Computed values

HSE06 on r²SCAN geometries gives the recoil ejection of H from the surface of (100) face of silicon, 2×1 reconstructed and covered with one hydrogen per dimer atom, after gaining 5.1 HF units per square nanometer (H recoil perpendicular to and away from the surface, outermost site, 1 H–Si surface bond, cell area 1.18 nm², 0 K) (remark: the same calculation in r2SCAN missed its lab check on differences between elements' cohesive energies) a frozen-geometry removal energy E_rem of neutral H of 3.83 eV.
HSE06 + one-dimensional multiphonon theory gives a Sn_{Si}-F_{O} pair in low quartz (SiO₂) (net magnetization 1 μB (q = 0), 0 μB (q = -1), metastable geometry for q = -1) (remark: it has rearranged away from the named sites; such values missed their lab check badly, and real capture can be far faster) a σn (direct multiphonon, 300 K, q = 0) of 1.5e-20 cm², a σn (direct multiphonon, 150 K, q = 0) of 5.2e-21 cm², a σn (direct multiphonon, 450 K, q = 0) of 4.5e-20 cm², a Cn (300 K, direct multiphonon capture, defect charge q = 0 before capture) of 2.5e-13 cm³/s and an Ea of the electron capture cross section around 300 K, defect initially in charge state 0 of 0.06 eV.
LAK on r²SCAN geometries gives an O atom (bonded to 1 In and 2 Ga; 3.29 Å from the defect) at an O vacancy (charge +2; the missing O was bonded to 2 In and 2 Ga; nearest metals Ga at 2.2 Å, Ga at 2.3 Å, In at 2.3 Å, In at 2.4 Å and Ga at 3.6 Å) in In-Ga-O in the amorphous phase (In:Ga at. ratio 3:1) (remark: such values missed their lab check; a learned potential made the glass; the sign means little, as η is near 1) a ¹⁷O quadrupole coupling C_Q (eQV_zz/h) of -4.83 MHz.
r²SCAN + T-matrix and Boltzmann transport gives the Cr_{Ga} defect in β-Ga₂O₃ in C2/m (octahedrally coordinated Ga site, +1 charge state, spin with 2 unpaired electrons, without carrier scattering, averaged over crystal directions) (remark: this method missed its lab check on dopants that give free carriers; the defect's scattering is probably a little low; leaves out scattering by the defect's spin or reorientation; the change in the bonds probably reaches beyond the atoms calculated) a number density of defects degrading the 300 K lattice thermal conductivity by 10% of 9.7e+19 cm^-3.
HSE06 hybrid DFT gives C interstitial near the interface of SiO₂ on both c-plane faces of 4H-SiC (model no. 3) (a-SiO₂/4H-SiC(0001̄) (C face), interface 2, 0.6 Å into the a-SiO₂, q = +2: 1 C + 1 O neighbours, q = -2: 1 C + 1 H + 1 O + 1 Si neighbours) (remark: one site in one model; a metastable level; includes a wider rearrangement of the stack; this method missed its lab check; includes rebonding) an E_vert(+2 → +1) − EV in 4H-SiC of 2.76 eV, a relaxation energy after the vertical transition from charge +2 to +1 of 1.79 eV and a configuration coordinate displacement ΔQ for the +2/+1 transition of 5.3 amu^½ Å.
binary-encounter-Bethe (BEB) theory on G0W0 levels//ωB97X-D3(BJ) predicts that gaseous GeCl3(O2CH) (name: trichloro(formato)germane) (remark: this method missed its lab check) has a σ_max (total electron-impact ionization) of 17.2 Å².
RPBE ΔSCF on r²SCAN+rVV10 geometries predicts that a C atom (in C9H17N2Zr; bonded to H, 2 C and Zr; one of 5 alike) of the adsorbed product of the step ZrCp(NMe2)3 → Zr(C5H5)(NMe2)2* + NMe2* on pristine TiN (100) facet (adsorption density 0.86 nm⁻²) (remark: its lab check passed, but had no case like this; the program warned about the relaxation's electronic state; the product may have lower forms) has a binding energy of the C 1s photoemission line (zero at the Fermi level, calibrated using one measured line) of 285.16 eV.
TASK predicts that a vacant Ge site near the boundary between HfO₂ and a Ge(001) substrate (7.5 Å into the germanium beneath its HfO₂-covered top (001) surface (interface 1), position bonded to 4 Ge) (remark: one site in one model; includes a wider rearrangement of the stack; a nearby site is lower; a lower state of another sort isn't counted; not converged with the cell's size; the same calculation in HSE06 missed its lab check) has an effective correlation energy U for defect charge q = 0 of 0.69 eV.